DFT results

Compound & Symmetry & Case & Theory & Remark & Net moment [μB per atom] \\
\hline
Fe₂AgAl₃ & P4/mmm & (110) face, t_film = 8.1 Å & GGA-PBEsol & - & 0.4 \\
Pt₅Ni₄ & C2/m & (001) face, t_film = 7.6 Å & HISS & - & 0.7 \\
YbFe₄Ge₂ & P4₂/mnm & - & HSE03 & - & 1.5 \\
Hf3VS4Se4 & Pm & sheet, 1 layer & r²SCAN & - & 0.1 \\
Fe₂RhAu & - & (100)-oriented film, ~8 Å thick ({110} of the parent tetragonal lattice), outermost Au replaced by Ni & GGA-PBEsol & - & 1.8 \\
EuMgAl3 & F222 & - & HSE & - & 1.4 \\
Fe₆Mn₂Co & R-3 & - & vdW-DF2 & - & 1.9 \\
MnNiSe₂ & P-3m1 & (10-10) face, t_film = 9.4 Å & HSE & doubtful & 0.8 \\
CoAlGe & P4/nmm & (100) face, t_film = 11.7 Å & GGA-PBEsol & - & 0.0 \\
Ti₂VGe₂ & P4/mbm & (100) face, t_film = 13.1 Å & BEEF-vdW & - & 0.2 \\
ErHCl & R-3m & 2D sheet, 1 layer thick & rVV10 & - & 0.9 \\
SbVO₄ & P2₁/c & - & WC & not the ground state & 0.3 \\
FeCo₃Ni₁₂ & Amm2 & - & GGA-PBEsol & - & 1.0 \\
Mn₂Au₄Pd₃ & C2/m & - & HSE03 & not the ground state & 1.0 \\
AgNiO2 & C2/m & (100) surface, 15.6 Å film & r2SCAN+rVV10 & - & 0.3 \\
Mn2Pt2Ni7 & C2/m & - & r²SCAN & - & 1.2 \\
CoNi₃ & P4/mmm & (110) face, t_film = 6.9 Å & GGA-PBEsol & - & 0.9 \\
sodium trifluorocuprate & Pnma & - & SOGGA & - & 0.0 \\
Tl₂ReBr₆ & C2/m & 2D sheet, 1 layer thick & rVV10 & not the ground state & 0.3 \\
CoTiRhSe₄ & Cm & - & r²SCAN & - & 0.3 \\
GdPdSb₂ & P4/nmm & - & GGA-PBEsol & - & 1.7 \\
Sm₂BiO₂ & I4/mmm & - & HSEsol & - & 2.0 \\
YbFe₂Ge₂ & I4/mmm & (100) face, t_film = 7.7 Å & HSE & doubtful: the result may owe much to the strain of another method's geometry & 0.9 \\
Y₂FeAl₄Ga₂ & I4/mmm & - & HSE & - & 0.3 \\
MnCo₃ & P-6m2 & (11-20) face, t_film = 6.1 Å & r²SCAN & - & 2.4 \\
MnRu₂Sn & Fm-3m & - & GGA-PBEsol & not the ground state & 0.8 \\
SrCoRuGe₂ & I-4m2 & (100) face, t_film = 4.1 Å & r2SCAN+rVV10 & - & 0.4 \\
MnGa₃ & P4₂/mnm & (100) face, t_film = 6.2 Å & GGA-PBEsol & doubtful & 0.3 \\
BiMnSe₃ & P2₁/m & (010) face, t_film = 3.6 Å & r²SCAN & - & 0.8 \\
Fe6CrMo2Mn3 & Immm & - & GGA-PBEsol & - & 1.2 \\
Cs₂MoOBr₅ & I4mm & (100) face, t_film = 15.0 Å & r²SCAN & - & 0.1 \\
Ru3Pt2Ni & Cm & (010) surface, 5.4 Å film & HSE03 & - & 1.0 \\